Computed values

formula; space group; system; method; longest distance from Sr to its first shell of neighbours [Å]; strain normal to the (001) plane [%]
Sr3Ge2As4; P21/c, #14; ε_biax = -1% in the (001) plane; DFT (PBEsol); 3.620; 0.824